{"formula": "InAl3P2Sb2(11-20) slab", "sg": "P3m1", "case": "slab thickness = 10.4 Å", "xc": "HISS+SOC", "calculated bandgap energy [eV]": 1.7}
{"formula": "WMoS3Se", "sg": "C2/m", "xc": "rVV10", "orientationally averaged effective hole mass (harmonic average) [m_e]": 0.829}
{"formula": "intermetallic Zr5Ni2Pt", "sg": "P-4m2", "xc": "PBEsol", "E_f [eV per atom]": -0.3}
{"formula": "intermetallic Zr2ZnIn(110) slab", "sg": "Pmmm", "case": "slab thickness = 9.9 Å", "xc": "WC", "N(E) within ~0.2 eV of E_F [states/eV per atom]": 0.974}
{"formula": "scandium silicide (Sc3Si5)", "sg": "P31m", "case": "Vac_Si (q = 0) center (3-fold site), Sc-rich limit, 24-atom supercell", "xc": "AM05", "remark": "doubtful: it includes the strain energy of another functional's geometry", "defect formation energy [eV]": 0.2}
{"formula": "Na3Cu3P2Se2S6", "sg": "P1", "xc": "r2SCAN", "E_f [eV per atom]": -0.7}
{"formula": "lanthanum oxide (La2O3)", "sg": "R-3c", "case": "(0001) facet, slab thickness = 5.1 Å", "xc": "HISS+SOC", "remark": "doubtful: it includes the strain energy of another functional's geometry", "surface formation energy [J m-2]": 1.0}
{"formula": "Ga7As6Sb", "sg": "Cm", "case": "neutral As vacancy (site 6 of 6), 42-atom cell, from the pure elements", "xc": "AM05", "remark": "doubtful: it includes the strain energy of another functional's geometry", "defect formation energy [eV]": 3.1}
{"formula": "magnesium zirconium oxide (MgZrO3)", "sg": "R-3", "case": "Li_Mg center, 1 in every 8 substituted", "xc": "LDA", "total spin magnetic moment of the cell [Bohr magnetons]": 0.998, "highest spin moment of any atom [Bohr magnetons]": 0.091}
{"formula": "alpha-quartz SiO2", "case": "Li_Si center, x_Li = 8.33%", "xc": "r2SCAN", "calculated widest DOS gap near the Fermi level E_F [eV]": 4.953, "calculated gap between the highest occupied and lowest unoccupied levels [eV]": 0.568, "lab value": "undoped SiO2 (hexagonal, P3121): band gap = 8.9 eV (direct)"}
{"formula": "tantalum niobium nitride (Ta3Nb4N7)", "sg": "Amm2", "case": "Hf_Nb center (site 4 of 4), x_Hf = 25%", "xc": "r2SCAN", "N(E) within ~0.4 eV of E_F [states/eV per atom]": 0.235}
{"formula": "potassium iridium fluoride (KIrF6)", "sg": "R-3m", "xc": "SevenNet-0 (machine-learned potential)", "Hill-averaged shear modulus G_H [GPa]": 3.37, "Hill-averaged Young's modulus [GPa]": 9.46, "second-order elastic constant C11 [GPa]": 19.34, "second-order elastic constant C12 [GPa]": 16.25, "second-order elastic constant C13 [GPa]": 10.79, "second-order elastic constant C33 [GPa]": 36.40}